Computed values

We ran TASK on an a-Al$_2$O$_3$/a-InGaZn$_4$O$_7$ stack (at interface 1) (remark: one small model of the interface; the same calculation in HSE06 missed its lab check) and found that its ΔE$_V$, E$_V$(a-InGaZn$_4$O$_7$) − E$_V$(a-Al$_2$O$_3$) is -0.02 eV and its conduction-band discontinuity ΔE$_c$, amorphous Al$_2$O$_3$ minus amorphous InGaZn$_4$O$_7$ is 3.89 eV.
We ran HISS on GeO$_2$ on (001)-oriented germanium (at interface 1) (remark: one small model of the interface; the same calculation in HSE06 missed its lab check) and found that its VBO (VBM of Ge minus VBM of amorphous GeO$_2$) is 4.05 eV and its conduction-band discontinuity ΔE$_c$, amorphous GeO$_2$ minus Ge is 1.30 eV.
We ran TASK on a stack of Al2O3 on cation-terminated In0.5Ga0.5As(001) (interface 2, the lower cation-terminated (001) face of In0.5Ga0.5As against Al2O3) (remark: one small model of the interface; the alloy is an ordered stand-in; the same calculation in HSE06 missed its lab check) and found that its height of the In$_{0.5}$Ga$_{0.5}$As valence band maximum above that of amorphous Al$_2$O$_3$ is 1.46 eV and its conduction band offset, E$_C$(a-Al$_2$O$_3$) − E$_C$(In$_{0.5}$Ga$_{0.5}$As) is 3.83 eV.
When a stack of SiO2 on Si(001) (model 2) (at interface 1) is calculated with HSE06 hybrid DFT (remark: one small model of the interface; this method missed its lab check), the VBO (VBM of Si minus VBM of amorphous SiO$_2$) is 3.76 eV and the conduction-band discontinuity ΔE$_c$, amorphous SiO$_2$ minus Si is 2.58 eV.
We ran TASK on an Al$_2$O$_3$/SiO$_2$/Si(001) stack (interface 1, the upper (001) face of Si against SiO2) (remark: one small model of the interface; the same calculation in HSE06 missed its lab check) and found that its VBO (VBM of Si minus VBM of amorphous SiO$_2$) is 3.61 eV and its conduction-band discontinuity ΔE$_c$, amorphous SiO$_2$ minus Si is 3.89 eV.
When a stack of HfO2 on In-terminated InP(001) (interface 1, the upper cation-terminated (001) face of InP against HfO2) is calculated with HSE06 hybrid DFT (remark: one small model of the interface; this method missed its lab check), the height of the InP valence band maximum above that of amorphous HfO$_2$ is 1.77 eV and the conduction band offset, E$_C$(a-HfO$_2$) − E$_C$(InP) is 2.47 eV.
We ran HISS on a stack of amorphous SiO2 on β-Ga2O3(001) (at interface 1) (remark: one small model of the interface; the same calculation in HSE06 missed its lab check) and found that its valence band offset (VBM of β-Ga2O3 less that of amorphous SiO2) is 0.16 eV and its conduction band offset (CBM of amorphous SiO2 less that of β-Ga2O3) is 3.03 eV.
When a stack of HfO2/SiO2 on Si(001) (model 2) (interface 1, the upper (001) face of Si against SiO2) is calculated with TASK (remark: one small model of the interface; the same calculation in HSE06 missed its lab check), the VBO (VBM of Si minus VBM of amorphous SiO$_2$) is 3.73 eV and the conduction-band discontinuity ΔE$_c$, amorphous SiO$_2$ minus Si is 3.76 eV.
When a BN monolayer on a polar single-layer CuBiP$_2$Se$_6$ substrate (√7×√7/1×1 supercell, twist angle 19°, polar layer strained to match, its polarization pointing away from BN, which is on its Cu-free side) is calculated with optB86b-vdW (remark: not checked against measurements), the VB offset (positive when the BN edge lies above the polar layer's) is -0.188 eV, the E$_v$ of BN (vacuum level below the polar layer set to zero) is -5.870 eV, the conduction-band offset (CBO) of BN with respect to the polar layer is 3.356 eV and the BN CBM referenced to the vacuum level on the polar-layer side is -1.163 eV.
When HfO$_2$ on (001)-oriented silicon (interface 2, the lower (001) face of Si against HfO2) is calculated with HSE06 hybrid DFT (remark: one small model of the interface; this method missed its lab check), the VBO (VBM of Si minus VBM of amorphous HfO$_2$) is 2.87 eV and the conduction-band discontinuity ΔE$_c$, amorphous HfO$_2$ minus Si is 1.56 eV.
When an a-HfO$_2$/a-SiO$_2$ stack (at interface 2) is calculated with HSE06 hybrid DFT (remark: one small model of the interface; this method missed its lab check), the ΔE$_V$, E$_V$(a-HfO$_2$) − E$_V$(a-SiO$_2$) is 0.46 eV and the conduction-band discontinuity ΔE$_c$, amorphous SiO$_2$ minus amorphous HfO$_2$ is 1.45 eV.
When a stack of amorphous Al2O3 on SnO(001) (at interface 1) is calculated with HSE06+D3(BJ) (remark: one small model of the interface; this method missed its lab check), the height of the SnO valence band maximum above that of amorphous Al$_2$O$_3$ is 2.99 eV and the conduction band offset, E$_C$(a-Al$_2$O$_3$) − E$_C$(SnO) is 2.20 eV.
When an a-HfO$_2$/a-Al$_2$O$_3$ stack (at interface 1) is calculated with HISS (remark: one small model of the interface; the same calculation in HSE06 missed its lab check), the ΔE$_V$, E$_V$(a-HfO$_2$) − E$_V$(a-Al$_2$O$_3$) is 0.23 eV and the conduction-band discontinuity ΔE$_c$, amorphous Al$_2$O$_3$ minus amorphous HfO$_2$ is -0.08 eV.
When a stack of SiO2 on the polar faces of Al0.25Ga0.75N (interface 2, Al$_{0.25}$Ga$_{0.75}$N with N polarity, (000-1) plane, adjoining SiO$_2$) is calculated with HSE06 hybrid DFT (remark: one small model of the interface; this method missed its lab check), the height of the Al$_{0.25}$Ga$_{0.75}$N valence band maximum above that of amorphous SiO$_2$ is 0.87 eV and the conduction band offset, E$_C$(a-SiO$_2$) − E$_C$(Al$_{0.25}$Ga$_{0.75}$N) is 2.89 eV.
When a monolayer of SnS$_2$ atop a polar Ga$_2$S$_3$ monolayer isostructural with α-In$_2$Se$_3$ ((1×1)/(1×1) heterostructure, polar layer lattice-matched by strain and polarized away from the SnS$_2$ on its six-coordinate side) is calculated with rev-vdW-DF2 with spin-orbit coupling (remark: not checked against measurements), the VB offset (positive when the SnS$_2$ edge lies above the polar layer's) is 0.149 eV, the E$_v$ of SnS$_2$ (vacuum level below the polar layer set to zero) is -5.566 eV, the conduction-band offset (CBO) of SnS$_2$ with respect to the polar layer is 0.107 eV and the SnS$_2$ CBM referenced to the vacuum level on the polar-layer side is -4.063 eV.
We ran HSE06 on r2SCAN+rVV10 geometries on a monolayer of PtSe$_2$ atop a polar Ga$_2$S$_3$ monolayer isostructural with α-In$_2$Se$_3$ ((1×1)/(1×1) heterostructure, polar layer lattice-matched by strain and polarized away from the PtSe$_2$ on its six-coordinate side) (remark: not checked against measurements) and found that its VB offset (positive when the PtSe$_2$ edge lies above the polar layer's) is 1.622 eV, its E$_v$ of PtSe$_2$ (vacuum level below the polar layer set to zero) is -4.478 eV, its conduction-band offset (CBO) of PtSe$_2$ with respect to the polar layer is 1.078 eV and its PtSe$_2$ CBM referenced to the vacuum level on the polar-layer side is -2.443 eV.
When a stack of HfO2 on GaN(0001) (interface 1, GaN with Ga polarity, (0001) plane, adjoining HfO$_2$) is calculated with HSE06 hybrid DFT (remark: one small model of the interface; this method missed its lab check), the height of the GaN valence band maximum above that of amorphous HfO$_2$ is 1.05 eV and the conduction band offset, E$_C$(a-HfO$_2$) − E$_C$(GaN) is 1.30 eV.
We ran HISS on a stack of amorphous SiO2 on amorphous InGaZnO4 (model 2) (at interface 2) (remark: one small model of the interface; the same calculation in HSE06 missed its lab check) and found that its ΔE$_V$, E$_V$(a-InGaZnO$_4$) − E$_V$(a-SiO$_2$) is 0.87 eV and its conduction-band discontinuity ΔE$_c$, amorphous SiO$_2$ minus amorphous InGaZnO$_4$ is 4.12 eV.
When an a-Al$_2$O$_3$/a-Si$_3$N$_4$ stack (at interface 2) is calculated with HISS (remark: one small model of the interface; the same calculation in HSE06 missed its lab check), the ΔE$_V$, E$_V$(a-Si$_3$N$_4$) − E$_V$(a-Al$_2$O$_3$) is 2.35 eV and the conduction-band discontinuity ΔE$_c$, amorphous Al$_2$O$_3$ minus amorphous Si$_3$N$_4$ is -1.12 eV.
When a monolayer of MoSe$_2$ atop a polar In$_2$S$_3$ monolayer isostructural with α-In$_2$Se$_3$ ((2×2)/(√3×√3)R30° supercell, polar layer strained to match, polarization pointing away from MoSe$_2$ on its octahedral side) is calculated with rev-vdW-DF2 (remark: not checked against measurements; rough, as the gap is nearly or fully closed), the VB offset (positive when the MoSe$_2$ edge lies above the polar layer's) is 1.309 eV, the E$_v$ of MoSe$_2$ (vacuum level below the polar layer set to zero) is -4.353 eV and the MoSe$_2$ CBM referenced to the vacuum level on the polar-layer side is -2.825 eV.
When a stack of amorphous Al2O3 on amorphous In3GaZn2O8 (interface 1) is calculated with HISS (remark: one small model of the interface; the same calculation in HSE06 missed its lab check), the ΔE$_V$, E$_V$(a-In$_3$GaZn$_2$O$_8$) − E$_V$(a-Al$_2$O$_3$) is -0.09 eV and the conduction-band discontinuity ΔE$_c$, amorphous Al$_2$O$_3$ minus amorphous In$_3$GaZn$_2$O$_8$ is 3.41 eV.
When an a-Al$_2$O$_3$/a-InGa$_3$Zn$_2$O$_8$ stack (at interface 2) is calculated with TASK (remark: one small model of the interface; the same calculation in HSE06 missed its lab check), the ΔE$_V$, E$_V$(a-InGa$_3$Zn$_2$O$_8$) − E$_V$(a-Al$_2$O$_3$) is -0.27 eV and the conduction-band discontinuity ΔE$_c$, amorphous Al$_2$O$_3$ minus amorphous InGa$_3$Zn$_2$O$_8$ is 3.67 eV.
When an a-HfO$_2$/a-InGaZnO$_4$ stack (at interface 2) is calculated with HSE06 hybrid DFT (remark: one small model of the interface; this method missed its lab check), the ΔE$_V$, E$_V$(a-InGaZnO$_4$) − E$_V$(a-HfO$_2$) is -0.53 eV and the conduction-band discontinuity ΔE$_c$, amorphous HfO$_2$ minus amorphous InGaZnO$_4$ is 3.46 eV.
We ran HSE06 hybrid DFT on coherent Al$_{0.5}$Ga$_{0.5}$N/GaN(0001) heterostructure with no strain relaxation in Al$_{0.5}$Ga$_{0.5}$N (interface 1, GaN with Ga polarity, (0001) plane, adjoining Al$_{0.5}$Ga$_{0.5}$N) (remark: the alloy is an ordered stand-in; this method missed its lab check) and found that its valence band offset (VBM of GaN less that of Al0.5Ga0.5N) is 0.36 eV.